At the DFT-r2SCAN level, SrMg2Cu (R3m) shows an energy of formation of 0.01 eV per atom.
At the DFT-PBEsol level, Mg3RuGa3Ge2 (P-62m) shows an energy of formation of -0.22 eV per atom.
According to DFT-r2SCAN, Ru2AlSi2 (P-3m1) has an energy of formation of -0.44 eV per atom.
According to DFT-r2SCAN, SrNiRuGe2 (I-4m2) has an energy of formation of -0.54 eV per atom.
At the MS2 level, Sn3P4 (P-43m) (remark: doubtful: it includes the strain energy of another functional's geometry) shows an energy of formation of 0.04 eV per atom.
According to DFT-HSE06, MoRu4Co (R3) has an energy of formation of 0.21 eV per atom.
According to DFT (LDA), RbHI2 (C2/c) has an energy of formation of -1.03 eV per atom.
At the DFT-HSE06 level, Na2SrSbH (P4/mmm) (remark: doubtful: it includes the strain energy of another functional's geometry) shows an energy of formation of -0.64 eV per atom.
At the DFT-PBEsol level, Y3Ag4InO8 (R-3m) shows an energy of formation of -1.97 eV per atom.
According to RPA@r2SCAN, K2CdSiTe4 (I-42m) has an energy of formation of -0.75 eV per atom.
According to r2SCAN+D3(BJ)-ATM, LaY2Ga (P4/mmm) has an energy of formation of -0.35 eV per atom.
According to MACE-MPA-0 (machine-learned potential), SrPd2In5 (Immm) has an energy of formation of -0.47 eV per atom.
At the DFT-HSE06 level, MgZn2SeTeS (Cm) shows an energy of formation of -0.95 eV per atom.
At the DFT-HSE06 level, RuNiGaAl (Pmmm) shows an energy of formation of -0.72 eV per atom.
At the DFT-HSE06 level, MgHgSi2As3P (P1) shows an energy of formation of -0.26 eV per atom.
According to revTPSS, ZrVGe (P4/nmm) (remark: doubtful: it includes the strain energy of another functional's geometry) has an energy of formation of -0.80 eV per atom.
According to DFT (LDA), ZrMoSi4C6 (Pmm2) (remark: doubtful: it includes the strain energy of another functional's geometry) has an energy of formation of -0.01 eV per atom.
According to DFT-r2SCAN, ordered Zn0.25Cd0.75Te (I-42m) has an energy of formation of -0.56 eV per atom.
At the AM05 level, Li2RuIn (F-43m) shows an energy of formation of 0.05 eV per atom.
At the DFT-HSE06 level, CuAgMnSbS4 (I-4) shows an energy of formation of -0.41 eV per atom.
At the revTPSS level, Mg5CdO6 (P4/mmm) (remark: doubtful: it includes the strain energy of another functional's geometry) shows an energy of formation of -2.43 eV per atom.
At the TM level, W3GeSi2 (P4/mmm) (remark: doubtful: it includes the strain energy of another functional's geometry) shows an energy of formation of 0.09 eV per atom.
According to r2SCAN+rVV10+SOC, InAlPAs (P3m1) (remark: doubtful: it includes the strain energy of another functional's geometry) has an energy of formation of -0.47 eV per atom.
According to vdW-DF2, HfPdGe (F-43m) has an energy of formation of -0.54 eV per atom.
According to DFT-r2SCAN, NaCuCdS2 (P3m1) has an energy of formation of -0.81 eV per atom.
At the DFT-HSE06 level, In2Ga5AlP8 (P3m1) (remark: doubtful: it includes the strain energy of another functional's geometry) shows an energy of formation of -0.46 eV per atom.
At the DFT-r2SCAN level, Cd2MgZn3O6 (P1) shows an energy of formation of -1.66 eV per atom.
According to DFT-r2SCAN, CaHg2Zn2Te5 (R3m) has an energy of formation of -0.58 eV per atom.
According to DFT (LDA), Au3Pd2In (P-6m2) has an energy of formation of -0.13 eV per atom.
At the DFT (LDA) level, CdPbTe2 (R3m) (remark: doubtful: it includes the strain energy of another functional's geometry) shows an energy of formation of -0.18 eV per atom.
At the rSCAN level, ordered Ba0.5Sr0.5In (P4/mmm) (remark: doubtful: it includes the strain energy of another functional's geometry) shows an energy of formation of -0.53 eV per atom.
According to rev-vdW-DF2, Ba2SrIn2As4 (C2/m) (remark: doubtful: it includes the strain energy of another functional's geometry) has an energy of formation of -0.84 eV per atom.